DFT results

Nb2VMoO6 (space group R3) by PBE (remark: doubtful: it includes the strain energy of another functional's geometry) => energy of mixing from V3MoO6 and Nb3MoO6 in the R3 structure -26.34 meV/atom